Calculated properties

SrAg$_2$GeSi in I4mm, no. 107 | HISS | theoretical band gap: 0.00 eV